zinc-blende gallium(III) arsenide, C at an interstitial site (C_i), charge +1, spin 1/2, about C2v symmetry, nucleus: As with 4 Ga at 2.36 to 2.48 Å, 3.53 Å from the atom with the most spin, mean of 2 alike; r²SCAN on HSE06 geometries; quadrupole coupling eQVzz/h of ⁷⁵As: 40.8 MHz; net spin on the atom (in its Voronoi cell): 0.025 electrons